Task: estimate the EAM (force field) result for Ag5W3 [Im-3m].
Answer: bulk elastic modulus 217 GPa

Task: estimate the r2SCAN+D3(BJ) result for NbWS2Te2 [Cm].
Answer: volume 21.9 Å^3/atom

Q: What does SevenNet-0 (machine-learned potential) give for the (111) surface of AuCd3 [Pm-3m] (7.4 Å film)?
A: The surface energy σ is 0.40 J/m².

Task: estimate the r2SCAN+D3(BJ) result for the point defect $\mathrm{As_{Te}}$ in BiSbSe$_{2}$Te [R3m] (1 in 7).
Answer: substitution energy 0.85 eV

Q: What does PBE+D3(BJ) give for a freestanding sheet of Fe$_{2}$AsCl [P4mm] (3 layers) (remark: doubtful)?
A: The work function φ is 5.18 eV.

Task: estimate the PBEsol result for a (100)-oriented surface of ZrCuSiAs [P4/nmm] (3.6 Å film).
Answer: work function φ 4.77 eV

Q: What does PBE give for a (111)-oriented surface of AuIn$_{2}$ [Fm$\bar{3}$m] (15.5 Å film)?
A: The electronic density of states near the Fermi level (within about 0.2 eV) is 0.398 states/eV per atom.

Q: What does PBE+D3(BJ) give for a freestanding sheet of Sn$_{3}$S$_{2}$Se$_{4}$ [C2/m] (1 layer)?
A: The valence band maximum below the vacuum level is 6.18 eV.

Task: estimate the PBEsol result for a freestanding sheet of SnPtSe$_{4}$ [P2/m] (2 layers).
Answer: valence band maximum below the vacuum level 5.33 eV

Q: What does AM05 give for the point defect $\mathrm{Pb_{Ba}}$ in BaCaTi$_{2}$O$_{6}$ [Amm2] (1 in 4) (remark: doubtful: it includes the strain energy of another functional's geometry)?
A: The substitution energy is 4.00 eV.

Q: What does WC+SOC give for N substituting for O (4-fold site) in hexagonal Gd2O3 [P-3m1] (16.7% N)?
A: The calculated maximum gap around the Fermi energy is 2.058 eV and the calculated gap between the highest occupied and lowest unoccupied levels is 0.000 eV.
In the lab, undoped Gd2O3 (Ia-3) shows a band gap of 5.3 eV (approximate).

Task: estimate the r2SCAN result for SnGe$_{2}$N$_{4}$ [Pm].
Answer: ΔH$_{f}$ 0.04 eV atom⁻¹

Q: What does PET-MAD-S 1.6+D3(BJ) (machine-learned potential) give for LiAgBi$_{2}$I$_{8}$ [C2/m] (remark: doubtful: the cell and its end members may not have kept one structure)?
A: The ΔE$_{mix}$ vs. Imma AgBiI$_{4}$ and Imma LiBiI$_{4}$ is -1.977 meV atom⁻¹.

Q: What does PBEsol give for TiNbC$_{2}$ [P4/mmm]?
A: The mass density is 6.515 g cm⁻³, the mean nearest-neighbor separation is 2.180 Å, the mean interatomic distance between titanium and its 6 nearest neighbouring atoms is 2.190 Å and the mean interatomic distance between niobium and its 6 nearest neighbouring atoms is 2.190 Å.

Q: What does BLYP give for ZrCuSi$_{2}$ [P4/nmm]?
A: The electronic density of states near the Fermi level (within about 0.4 eV) is 0.421 states/eV per atom.

Q: What does PBE give for a (001)-oriented surface of C49 TiSi$_{2}$ (3.6 Å film)?
A: The mean nearest-neighbor separation is 2.452 Å, the height difference between the highest and lowest nuclei in the film is 2.021 Å and the shortest nearest-neighbor distance is 2.365 Å.

Q: What does Stillinger-Weber (force field) give for HgZn2SeTe2 [P3m1]?
A: The arithmetic mean of the Voigt and Reuss shear moduli is 19.39 GPa, the E$_{VRH}$ is 51.96 GPa, the elastic constant C$_{11}$ is 77.90 GPa, the elastic constant C$_{12}$ is 40.62 GPa, the elastic constant C$_{13}$ is 40.21 GPa and the elastic constant C$_{33}$ is 90.86 GPa.

Task: estimate the PBEsol result for As substituting for Se (site 3 of 3) in W2Se3Te [P3m1] (16.7% As) (remark: doubtful).
Answer: total magnetization of the cell 0.058 μ_B and maximum site-projected spin moment 0.023 μ_B

Q: What does SevenNet-l3i5 (machine-learned potential) give for Zr$_{4}$CuHg [P4/mmm]?
A: The bulk elastic modulus is 94 GPa.

Task: estimate the PBEsol result for PdNiGeSi [Pmm2].
Answer: polycrystalline transverse sound velocity 2.316 km/s and Debye temperature from elastic wave velocities 327.5 K

Q: What does PBEsol+D3(BJ) give for a (100)-oriented surface of stishovite (SiO$_{2}$) [P4$_{2}$/mnm] (6.3 Å film)?
A: The valence band maximum below the vacuum level is 8.75 eV.
Measurements on SiO2 (amorphous) find an ionisation energy of 9.4 eV.

Task: estimate the PET-OMAD-S (machine-learned potential) result for Sn$_{2}$GeSi [R3m].
Answer: elastic constant C$_{44}$ 22.06 GPa, Poisson's ratio ν$_{H}$ in the Hill approximation 0.295, hardness (Vickers, empirical estimate) 3.814 GPa, isotropic aggregate V$_{P}$ 4.135 km/s, polycrystalline transverse sound velocity 2.231 km/s and Debye temperature from elastic wave velocities 245.1 K

Q: What does PBE give for a (110)-oriented surface of Li$_{2}$AgCd [F$\bar{4}$3m] (4.6 Å film) (remark: doubtful)?
A: The electronic density of states near the Fermi level (within about 0.2 eV) is 0.366 states/eV per atom.

Task: estimate the MEAM (force field) result for a (010)-oriented surface of SiC [Cm] (8.4 Å film).
Answer: surface energy σ 2.62 J/m²
Measurements on SiC (hexagonal, P63mc) find a mean surface energy of 3 J/m².